Calculated properties

[SCAN+rVV10] ordered K0.5Li0.5F [R-3m]: energy of formation = -2.85 eV per atom
[PET-OMat-S (machine-learned potential)] Ba2Au2SnSbGe4 [Amm2]: shear modulus (Hill average) = 21.34 GPa, Young's modulus (Hill average) = 56.66 GPa, Poisson's ratio (Hill average) = 0.328, longitudinal speed of sound in a polycrystal = 3.278 km/s, transverse speed of sound in a polycrystal = 1.659 km/s, elastic Debye temperature = 187.6 K
[DFT-r2SCAN] CoSi [Pnma]: lowest optical phonon at the zone centre (negative if imaginary) = 153.2 cm⁻¹
[DFT-r2SCAN] Ge2Si5C [Amm2]: lattice constant a = 3.683 Å, lattice constant b = 7.484 Å, lattice constant c = 10.55 Å, density = 3.401 g/cm³, mean distance to the nearest neighbour = 2.187 Å, mean distance from Si to its 2 nearest neighbours = 2.259 Å